Computed values

half-Heusler CoZrAs, -1.2% biaxial strain parallel to (001) / PBEsol+DMFT / maximum dynamically screened moment of a d shell in the paramagnetic state: 0.010 μ_B / maximum short-time (τ = 0) d-shell moment: 1.351 μ_B
monoclinic ordered Ga2Te2.5S0.5 in No. 8 / WC / mh* (harmonic average over directions): 0.281 m_0
orthorhombic ordered Sc0.5In0.5N in No. 59 / OFR2 / electron effective mass m*: 0.32 m_0
In3GaAsSb3 in R3m / LDA / E_form: -0.12 eV atom⁻¹